[vdW-DF-cx] W3Te4 (P6_3/m): N(E) within ~0.4 eV of E_F = 0.571 states/eV per atom